Computed values

AgCu$_{4}$NiSn$_{2}$ intermetallic (space group No. 6), +2% biaxial strain in the (010) plane / SevenNet-0 (machine-learned potential) / energy difference ΔE with respect to the unstrained lattice: 3.239 meV per atom / mean biaxial stress (tension positive): 1.536 GPa